First-principles data

Within PBEsol, a neutral hydrogen interstitial defect in intermetallic La2Rh3AuGa4 (P-4m2) (30-atom simulation cell) is found to have an electronic DOS in a window of about ±0.4 eV centered on the Fermi energy of 0.678 states/eV per atom.